Calculated properties

crystal & symmetry & system & method & result \\
\hline
MnRuPt$_{3}$Ni$_{3}$ & #99 & - & r²SCAN & D(E) averaged from about 0.2 eV below to about 0.2 eV above E$_{F}$ 0.632 states/eV per atom; spin polarisation of the electronic states near the Fermi level -43.00 %; largest atomic spin magnetic moment 3.940 Bohr magnetons \\
ThB$_{6}$ (thorium hexaboride) & #221 & (001) biaxial strain, ε = -1.6% & GGA-PBEsol & D(E) averaged from about 0.2 eV below to about 0.2 eV above E$_{F}$ 0.215 states/eV per atom; E$_{strained}$ − E$_{unstrained}$ 9.126 meV atom⁻¹; mean in-plane normal stress in the tension-positive convention -9.754 GPa \\
Co$_{2}$CuSn & #216 & P = 1.5 GPa & LDA & D(E) averaged from about 0.2 eV below to about 0.2 eV above E$_{F}$ 1.522 states/eV per atom; Fermi velocity averaged over the Fermi surface 2.138 10⁵ m/s; spin polarisation of the electronic states near the Fermi level -71.01 %; largest atomic spin magnetic moment 1.303 Bohr magnetons \\
TaPtS4 & P2/m & at 1 GPa & r²SCAN+D3(BJ) & D(E) averaged from about 0.2 eV below to about 0.2 eV above E$_{F}$ 0.533 states/eV per atom \\